Al₂GaAs₃ (Imm2), ε = -3.6% along [100], all other strain components zero; MACE-MPA-0 (machine-learned potential); energy relative to the unstrained cell: 13.45 meV/atom; uniaxial stress, positive in tension: -5.189 GPa
InAgPt₂ (P4/mmm); DFT (PBEsol); density: 15.59 g/cm³; mean distance to the nearest neighbour: 2.824 Å; lattice constant a: 4.099 Å; lattice constant c: 3.885 Å; mean distance from the Ag site to its 12 nearest neighbours: 2.849 Å